triclinic C4H10Al3FNO13P3 (space group P-1, triclinic)
functional: r2SCAN+rVV10
formation energy: -1.71 eV/atom